Q: What does LAK give for Ga3AlP3N in Pmm2 (remark: doubtful: it includes the strain energy of another functional's geometry)?
A: The mixing enthalpy with respect to Pmm2 Ga3AlN4 and Pmm2 Ga3AlP4 is 132.8 meV atom⁻¹.